Calculated properties

- ScYO₃ (R3c, #161), under uniaxial strain of -1.5% in the [0001] direction: PBEsol directionally averaged hole effective mass (harmonic mean) 1.405 m_0, strain-induced change in total energy 1.402 meV/atom, axial stress under uniaxial loading (tensile positive) -2.211 GPa
- YGa₂Al₃N₆ (P3m1, #156), under biaxial strain of +3% in the (112̄0) plane: PBEsol directionally averaged hole effective mass (harmonic mean) 0.493 m_0
- ordered WSe₁.₅Te₀.₅, sheet, uniaxially strained in-plane by +2.25%, normal to a shortest lattice vector, remaining dimensions unchanged: PBE (remark: doubtful: the k-points may have missed a band edge, or a crossing of bands) directionally averaged hole effective mass (harmonic mean) 0.439 m_0
- Sr2YSbO6 (Fm-3m): r2SCAN (remark: doubtful) directionally averaged hole effective mass (harmonic mean) 1.335 m_0